Simulation summary

Formula  Space group  System  Theory  Result
Na5Li3S4  Pm  -  GGA-PBEsol  theoretical band gap 2.55 eV
t-LaNbO4  -  +3% uniaxial strain along [001]  r²SCAN  energy relative to the unstrained cell 4.967 meV/atom; uniaxial stress, positive in tension 3.701 GPa